* Zr2VMnGe2(110) surface (P-4m2, tetragonal): r2SCAN meta-GGA work function 4.0 eV
* Cs11La13N2Se3S20 (Pm, monoclinic): r2SCAN meta-GGA formation energy -2.1 eV per atom